DFT results

[r2SCAN+rVV10] rhombohedral ScZrPSe(11-20) (space group R3m), film 3.7 angstroms in thickness: γ_surf = 1.4 J/m^2
[SevenNet-l3i5+D3(BJ) (machine-learned potential)] Rb2NaZrOF5 (space group I4mm), (100) surface, 12.3 Å film: γ_surf = 0.5 J/m^2
[HSE06] monoclinic Be2HgZnSe4(010) (space group Cm), film 7.7 angstroms in thickness: γ_surf = 0.2 J/m^2
[HISS] tetragonal La3Ta2N6(101) (space group I4/mmm), film 4.0 angstroms in thickness (remark: doubtful: it includes the strain energy of another functional's geometry): γ_surf = 1.3 J/m^2